SevenNet-l3i5 (machine-learned potential) gives HfPtZn [Cmcm] a G_VRH of 36.87 GPa, a VRH Young's modulus of 101.7 GPa, a Poisson's ratio (Hill) of 0.379, a longitudinal wave speed c_L in a polycrystal of 3.671 km s⁻¹, a polycrystalline transverse sound velocity of 1.621 km s⁻¹ and a Debye temperature from elastic constants of 210.6 K.
r2SCAN gives MgZn3Se3Te [Amm2] (-3% biaxial strain in the (001) plane) a lattice constant a of 4.012 Å, a lattice constant b of 8.035 Å, a cell parameter along the c axis of 12.12 Å, a calculated density of 4.973 g/cm^3, an average distance from each atom to its closest neighbor of 2.470 Å and a shortest Mg–X distance (X in the first shell) of 2.549 Å.
HSE06 predicts that Ti2Hf2N4SO [Amm2] has a mean separation ⟨d⟩ between sulfur and its 2 closest neighbors of 2.229 Å.
r²SCAN+SOC gives PdPt2Ni [P4/mmm] a total magnetic moment per atom of 0.47 Bohr magnetons per atom.
PET-OMAD-S (machine-learned potential) gives RhCa3Sr [Pm-3m] a bulk modulus B of 27 GPa.
HSE06 gives HfZr2N [P63/mmc] a V/N of 17.8 Å³/atom.
r2SCAN gives Zn3Ti4 [P6/mmm] a calculated band gap of 0.00 eV.
PBEsol+U gives BaCdOS [P63mc] a V/N of 23.1 Å³/atom.
r2SCAN predicts that GaSrB2S6 [R-3] has a formation energy from the elements of -0.78 eV/atom.
LDA gives Al3RhS6 [R-3] a calculated band gap of 0.90 eV.
PBEsol gives Ir9TiHf2 [P-3m1] a bulk modulus B of 316 GPa.
LDA predicts that ScAl4Sb5 [I-4] has a formation energy from the elements of -0.15 eV/atom.
mBEEF gives RbMgAgTe2 [I-4m2] (-0.5% uniaxial strain along [001]) a strain energy per atom of 0.096 meV/atom and a uniaxial stress (tension positive) of -0.153 GPa.
HSE06 predicts that ScAgGa2 [Fm-3m] has a calculated band gap of 0.00 eV.
r2SCAN predicts that ScSrNaF6 [P312] (remark: doubtful) has an electron effective mass of 1.75 mₑ.
LDA predicts that KN3 [P4/mmm] has a direction-averaged hole mass m_h (harmonic mean) of 1.619 mₑ.